Computed values

rutile TiO₂ in P4₂/mnm, Ni on the Ti site, charge state -2, spin S = 1, roughly D2h local symmetry
functional: PBEsol on HSE06 geometries
summed spin population Σρ(Ni): 1.49 electrons
summed spin population Σρ(O): 0.36 electrons
summed spin population Σρ(Ti): 0.15 electrons